At the DFT-HSE06 level, double perovskite Ba₂ZnMoO₆ shows a theoretical bandgap energy of 3.62 eV.
At the DFT-HSE06 level, germanous oxide (GeO) in Pca2₁ shows a theoretical bandgap energy of 2.67 eV.
At the DFT-r2SCAN level, AcAuTl in F-43m shows a theoretical bandgap energy of 0.00 eV.
According to r2SCAN+rVV10, PbInBr₃ in Cmcm has a theoretical bandgap energy of 2.21 eV.